r2SCAN gives a regular Al-O bond near the interface of Al2O3 on As-terminated In0.5Ga0.5As(001) (1.0 Å into the amorphous Al2O3 from interface 1, the upper As-terminated (001) face of In0.5Ga0.5As against Al2O3, total charge 0, reaction: Al-O + H2O → Al-OH + H-O) (remark: one path at one site in one model; the bonds that change differ from those named; not checked against measurements) an E_TS − E_FS of 2.72 eV.
scalar-relativistic PBE0 gives the isolated neutral Nb–Ir diatomic system (lowest electronic state found, head-on collision, vs. center-of-mass energy) (remark: not checked against measurements) a r_min(E = 300 eV) of 0.948 angstrom, a r_min(E = 1000 eV) of 0.719 angstrom and a r_min(E = 3000 eV) of 0.527 angstrom.